DFT results

Ag2 Cd1 S2 Se2 Sn1 (C2) by r2SCAN+rVV10 → silver 4d occupation number per atom 9.8, normalized first moment of the occupied Ag 4d projected density of states about the VBM -3.24 eV, cadmium 4d occupation number per atom 10, normalized first moment of the occupied Cd 4d projected density of states about the VBM -8.47 eV, tin 5s occupation number per atom 1.2, normalized first moment of the occupied Sn 5s projected density of states about the VBM -8.67 eV
Al3 Ge1 Ti12 (Pmmm) by DFT (r2SCAN) → closest Ti–Ti contact distance 2.52 angstrom, nearest-neighbour Ti–Ge distance 2.82 angstrom, nearest-neighbour Ti–Al distance 2.83 angstrom
Br5 K2 Ni1 (P4/mmm) by r2SCAN+U+rVV10 → nearest-neighbour Ni–Br distance 2.46 angstrom, nearest-neighbour K–Br distance 3.48 angstrom
Cu2 Ge1 Hg1 Se2 Te2 (C2) by r2SCAN+rVV10 → opaque-surface solar absorptance α_sol 64 %, daylight transmission at 10 nm thickness 47 %, width of the photon-energy range with hyperbolic dispersion 0.00 eV, avg. Im ε_inter for λ from 800 to 2500 nm 7.8